DFT results

Within HISS, C on O's site with added H near the interface of amorphous SiO2 on amorphous InGaZnO4 (model 2) (3.4 Å into the amorphous InGaZnO4 from interface 2) (remark: one site in one model; includes a wider rearrangement of the stack; not checked against measurements) is found to have a H binding energy at fixed charge state q = +3 (free-atom reference, positive = bound) of 2.87 eV, a H binding energy at fixed charge state q = +2 (free-atom reference, positive = bound) of 2.49 eV, a H binding energy at fixed charge state q = +1 (free-atom reference, positive = bound) of 3.66 eV and a H binding energy at fixed charge state q = 0 (free-atom reference, positive = bound) of 3.56 eV.

Within HISS, V_N + H near the Al2O3/GaN(0001) interface (depth 0.9 Å in the GaN, N-polar (000-1) face against Al2O3, interface 2) (remark: one site in one model; the passivant doesn't stay bonded at the defect; an unsure charge correction; not checked against measurements) is found to have a H binding energy at fixed charge state q = +2 (free-atom reference, positive = bound) of 3.45 eV.